First-principles data

r2SCAN+rVV10 gives Ca₃PbSe (space group Pm-3m) a V/N of 32.3 Å^3/atom.
r2SCAN, of the electrons alone, at long wavelengths gives MgCdGeSe₄ (space group I-4) a n of 2.468 and a birefringence of 0.069.
r2SCAN+rVV10 predicts that TlBi (space group P4/mmm) has a V/N of 31.0 Å^3/atom.
r²SCAN predicts that YAgZnAsP (space group P3m1) has a calculated smallest direct gap of 0.83 eV.
GGA-PBEsol gives KI₅O₁₃ (space group C2) a pressure coefficient of the mean refractive index of 57.53 10⁻³ per GPa, a largest stress-optical coefficient of 51.35 per TPa, a maximum M_2 (longitudinal acoustic mode) of 125.65 10⁻¹⁵ s³/kg and a maximum n⁷p²/(ρv) for Brillouin scattering of 1954.2 10⁻⁹ m² s/kg.
r²SCAN predicts that Li₂InSn₂ (space group I4/mmm) has a ΔE_f of -0.17 eV per atom.
r2SCAN+rVV10 predicts that Li₂Ba₃AgAs₃ (space group P-6m2) has a V/N of 27.1 Å^3/atom.
r²SCAN gives BaCuH₃ (space group Pm-3m) a ρ_calc of 5.66 g/cm3, a cohesive energy of 2.94 eV per atom and a DOS(E_F) of 0.058 per eV per atom.
r2SCAN+rVV10 gives RaNiO₂ (space group Cmcm) a net spin moment of 0.00 Bohr magnetons per atom.
r²SCAN predicts that GeSi2C3 (space group Cmc21) (remark: without LO-TO splitting) has a highest optical phonon frequency at Γ of 846 cm-1.
r²SCAN predicts that SrCu2As2 (space group I4/mmm) has a net spin moment of 0.00 Bohr magnetons per atom.
r2SCAN+rVV10 gives Li₂AgB₂ (space group R-3m) a ΔE_f of -0.15 eV per atom.
GGA-PBEsol gives Ni₃In₂Sb (space group P-6m2) an intrinsic resistivity at 300 K of 10.1 μΩ-cm.
r²SCAN predicts that TiH₂ (space group P-62m) (remark: the magnetic order is undecided) has a net spin moment of 0.09 Bohr magnetons per atom.
r²SCAN gives Sc₂PbH₂ (space group I4/mmm) a V/N of 14.4 Å^3/atom.
HSE gives InHS2 (space group Pmn21) a calculated smallest direct gap of 1.97 eV.
r2SCAN+D4 predicts that NbTe₄I (space group C2/c) has an exfoliation energy of 14.7 meV/Å².
phonons alone in PBEsol, at 300 K predicts that RhHg₂ (space group P4/mmm) has an electron λ_mfp(300 K) of 30.8 nm.
r²SCAN predicts that MgTaO(PO₄)F₂ (space group Cmce) has a ΔE_f of -3.01 eV per atom.
r²SCAN predicts that ThNiC₂ (space group Amm2) has a calculated VBM–CBM gap of 0.00 eV.
BEEF-vdW against the same mixture gives antiperovskite Sc₃InB (compare: mixture) a formation energy from competing phases (BEEF-vdW) of 93 meV atom⁻¹.
r2SCAN+rVV10 predicts that Ba₄Cd₂SbAs₃ (space group Cm) has a conduction-band effective mass of 0.21 m₀.
r²SCAN gives SnTa2MoS6 (space group P-6m2) (wavelength: 633, thickness: 10) a lowest of the three principal plasma energies of 0.57 eV, a photon-energy span of the optically clear window above the lowest-lying plasmon mode of 0.00 eV, a reflectance at 633 nm of 29 %, a Q_LSP (−ε′/ε″) at 633 nm of 0.00, a CIELAB lightness of 63 and a colour coordinate a* of 1.
r²SCAN predicts that In₅Sn₃ (space group Cmcm) has a net spin moment of 0.00 Bohr magnetons per atom.